{"compound": "Ti4AlC2Sn", "space_group": "P-6m2, no. 187", "method": "PET-MAD-S 1.6 (machine-learned potential)", "formation enthalpy [eV per atom]": -0.8}
{"compound": "Ni2BiSb", "space_group": "P-6m2", "method": "SevenNet-0 (machine-learned potential)", "formation enthalpy [eV per atom]": -0.2}
{"compound": "ZnHgSeTe", "space_group": "P3m1", "method": "WC", "formation enthalpy [eV per atom]": -0.3}
{"compound": "K2NiF4-type MgK2F4", "method": "PET-MAD-S 1.6 (machine-learned potential)", "formation enthalpy [eV per atom]": -3.4}
{"compound": "ZnBe2Cl6", "space_group": "C222, no. 21", "method": "DFT (PBEsol)", "formation enthalpy [eV per atom]": -1.3}
{"compound": "ordered AuCl0.5I0.5", "space_group": "Amm2, no. 38", "method": "r2SCAN meta-GGA", "remark": "doubtful: it includes the strain energy of another functional's geometry", "formation enthalpy [eV per atom]": 0.0}
{"compound": "LiTa3", "space_group": "Pm-3n, no. 223", "method": "DFT (PBE)", "remark": "doubtful: it includes the strain energy of another functional's geometry", "formation enthalpy [eV per atom]": 0.4}
{"compound": "HfPbCO", "space_group": "P3m1, no. 156", "method": "rev-vdW-DF2", "formation enthalpy [eV per atom]": -0.7}
{"compound": "ReMoW2Se8", "space_group": "Pm, no. 6", "method": "rev-vdW-DF2", "formation enthalpy [eV per atom]": -0.4}
{"compound": "ZnMnTe2", "space_group": "Pmmm", "method": "DFT (PBE)", "remark": "doubtful: it includes the strain energy of another functional's geometry", "formation enthalpy [eV per atom]": -0.1}
{"compound": "Sn2Au3Pd", "space_group": "C2/m, no. 12", "method": "WC", "remark": "doubtful: it includes the strain energy of another functional's geometry", "formation enthalpy [eV per atom]": -0.1}
{"compound": "MnTl3Ag2F9", "space_group": "Pmc2_1, no. 26", "method": "PBE+U", "formation enthalpy [eV per atom]": -2.0}